Computed values

1. tetragonal rutile SnO₂, Zn–F complex (Zn_Sn–F_O), charge 0, spin 1/2, about Cs symmetry, nucleus: Sn with 6 O at 1.99 to 2.16 Å, 2.16 Å from the atom with the most spin: DD-PBE0 on HSE06 geometries (remark: the isotropic part lacks core polarization) isotropic ¹¹⁹Sn hyperfine coupling constant A_iso 123 MHz, axial component b of the tin-119 hyperfine tensor (A∥ = A_iso + 2b) 6.32 MHz